First-principles data

compound; symmetry; functional; result
MgCoRu2C; #123; DFT-r2SCAN; "d(log moment)/d(log volume) 2.02; hydrostatic bulk modulus 203 GPa"
K3U2NpO9; P-3m1; r2SCAN+U; E_f -3.09 eV per atom
Mg2Rh5AuB2; #127; DFT-r2SCAN; ρλ figure of merit along the worst transport axis 40.5 ×10⁻¹⁶ Ω m²
Na2LaBiO4; #10; DFT-r2SCAN; "E_hull 87 meV/atom; E_coh per atom 4.59 eV per atom; theoretical density 6.12 g/cm3; SOC-corrected formation energy -2.062 eV per atom"